formula & symmetry & case & functional & remark & result \\
\hline
a-InGaZnO (In:Ga:Zn = 4:2:3) & - & O atom (bonded to 1 In and 2 Ga at 1.82 to 2.39 Å), pristine structure from quench run 4 & HSE06 on r2SCAN geometries & such values missed their lab check; a learned potential made the glass & quadrupole coupling C_Q of ¹⁷O -4.82 MHz \\
anatase TiO$_{2}$ & I4$_{1}$/amd & N$_{O}$ defect, charge +2, spin 1/2, about Cs symmetry, nucleus: O with 3 Ti at 1.90 to 1.98 Å, 2.69 Å from the atom with the most spin, mean of 2 alike & DFT-HSE06 & this charge is never the stable one & net p spin on the atom (in its PAW sphere) 0.013 electrons \\
melt-quenched amorphous InGaZnO$_{4}$ (quench rate 3 K/ps) & - & In atom (bonded to 5 O at 2.05 to 2.30 Å), pristine structure from quench run 8 & LAK on r2SCAN geometries & such values missed their lab check, which had only other elements; a learned potential made the glass; the sign means little, as η is near 1 & quadrupole coupling C_Q of ¹¹⁵In -299 MHz \\
beta-Ga2O3 & C2/m & vacancy of Ga, on the Ga site with 4 O neighbours at a mean 1.84 Å, net spin 3 μB at charge +2 and 2 μB at charge +1 & DD-r2SCAN & the same atoms are lower as another defect; the spin is unsure & transition level above valence band (+2/+1) 1.09 eV; transition level below conduction band (+2/+1) 4.45 eV \\
bare Cu(111) surface & - & reaction C4H9S* + H2O → BuSH + OH* at a full inhibitor layer of butanethiol (bound by BuSH → C4H9S* + ½ H2; 6.1 per nm²), lateral cell area: 1.48 nm² & optB88-vdW//r2SCAN+rVV10 & r2SCAN+rVV10 missed its lab check on layers' densities and losses & reaction energy (from the separated reactants to the adsorbed products) 0.78 eV; reaction energy (from the separated reactants to the separated products) 1.76 eV; reaction energy (from the separated reactants to the separated products, with the surface annealed) 1.52 eV; desorption energy of the gaseous product 0.98 eV \\
SiSiSi adsorbed on the Ru(0001) surface & - & - & RPBE//rev-vdW-DF2 & the same calculation in rev-vdW-DF2 missed its lab check; an adsorbate's atoms are at most weakly bonded to each other; some starts fell apart, so it may be short-lived & formation energy (against SiH4(g) and H2(g)) -2.47 eV \\
aqueous cleavage of the Si-O bond of SiF2-O in the ring SiF2O(SiH2O)4 (a cluster model of SiO2) by acid hydrolysis with H3O⁺ & - & 3 additional explicit water molecules, 1 M etchant, associative mechanism & PBE0-D3(BJ)/SMD//B3LYP-D4 & this method missed its lab check; probably too high, as the hydronium must stay beside the bond & Gibbs energy of the reactant complex relative to the separated reactants (25 °C) 36.4 kJ/mol; Gibbs energy of the first transition state relative to the separated reactants (Si-O forms, 25 °C) 70.1 kJ/mol; Gibbs energy of the first intermediate relative to the separated reactants (adduct, 25 °C) 59.6 kJ/mol; Gibbs energy of the second transition state relative to the separated reactants (H transfer, 25 °C) 72.3 kJ/mol; Gibbs energy of the second intermediate relative to the separated reactants (adduct, 25 °C) 72.5 kJ/mol; Gibbs energy of the third transition state relative to the separated reactants (H transfer, 25 °C) 75.8 kJ/mol \\
dication [Al(C$_{2}$H$_{5}$NO$_{2}$)(OH)(H$_{2}$O)$_{4}$]²⁺ in water & - & octahedral, singlet, ligand bound by 1 carboxyl O, protonated at amine N; ligand, in any protonation state: glycinate & ωB97M-V/SMD//B3LYP-D4 with no outer waters & - & intrinsic atomic orbital charge on Al 1.50 e; intrinsic atomic orbital charge on the glycinate ligand 0.39 e; mean intrinsic atomic orbital charge per water ligand 0.19 e; intrinsic atomic orbital charge on the hydroxide ligand -0.62 e; intrinsic atomic orbital charge on the most positive H 0.449 e \\
gaseous PtCl(CO)2 & - & name: dicarbonylchloroplatinum & r2SCAN-D4//ωB97X-D3(BJ) & not checked against measurements & vertical ionization energy 8.77 eV; adiabatic ionization energy 8.51 eV; vertical electron affinity 2.24 eV; adiabatic electron affinity 3.14 eV; anion vertical detachment energy 3.78 eV \\
amorphous Al$_{2}$O$_{3}$ film surface with an areal OH density of 7.2/nm² & - & MoCl5 adsorbed on a full inhibitor layer of acetylacetone (enol) (bound by Hacac + OH* → C5H7O2* + H2O; 3.6 per nm²), lateral cell area: 1.11 nm² & rev-vdW-DF2//r2SCAN+rVV10 & not checked against measurements; one patch of a glass that a learned potential made; the adsorbed precursor is ionized, so this holds only at about one per cell; the slab has a lower form & molecular adsorption energy (negative if bound) -0.81 eV \\
gaseous Ga(OiPr)2 & - & name: diisopropoxogallium & ωB97M-V//ωB97X-D3(BJ) & - & Ga 4s share of the extra electron's orbital in the relaxed anion 43 %; O 2p share of the extra electron's orbital in the relaxed anion 23 %; Ga 4p share of the extra electron's orbital in the relaxed anion 23 %; share of the extra electron's orbital in the relaxed anion that lies outside the free atoms' occupied shells 4 %; root-mean-square radius of the extra electron's orbital in the relaxed anion 1.9 Å \\
monoclinic HfO$_{2}$ & P2$_{1}$/c & (N$_{O}$–Mg$_{Hf}$) defect complex, charge +2, spin 1/2, on the O site with 3 Hf at a mean 2.08 Å, about C1 symmetry, nucleus: Mg with 4 O at 1.93 to 2.02 Å and 1 N at 2.03 Å, part of the defect, 2.03 Å from the atom with the most spin & DD-PBE0 on HSE06 geometries & - & quadrupole coupling eQVzz/h of ²⁵Mg 13.6 MHz; net spin on the atom (in its Voronoi cell) 0.024 electrons \\
beta-Si$_{3}$N$_{4}$ & - & (Ti$_{Si}$–Si$_{N}$) defect complex, charge +3, Cs symmetry, local vibrational mode: the 3rd highest of 4, mostly of atoms other than the defect's Si, in a phonon gap & PBEsol at r2SCAN's lattice & its lab check passed, but had no case like this & harmonic wavenumber 787 cm-1 \\
SiH3F adsorbed on Si-terminated IrSi(011) (axes b < a < c) & - & - & detailed balance with unit sticking on rev-vdW-DF2 & this method missed its lab check on binding energies; some starts fell apart, so it may be short-lived & log10 of the desorption rate constant in s⁻¹ (200 °C) 12.2; log10 of the desorption rate constant in s⁻¹ (300 °C) 12.6; log10 of the desorption rate constant in s⁻¹ (400 °C) 12.8 \\
surface reaction CH$_{3}$CHC(O)CHCHCHCH_ads → CH$_{3}$CHC(O)CHCHCHC_ads + H_ads on single-crystal Rh(111) & - & - & RPBE//rev-vdW-DF2 & not checked against measurements & reaction energy (each species adsorbed separately) -0.09 eV \\
interstitial H in amorphous In-Ga-Zn oxide (In:Ga:Zn = 3:2:1) & - & Fermi level at the conduction band minimum, against ½H2 & DFT-r2SCAN & a learned potential made the glass; not checked against measurements & standard deviation over sites of the formation energy (charge +1) 0.22 eV; standard deviation over sites of the formation energy (charge -1, counting only the hydride at -1) 0.28 eV \\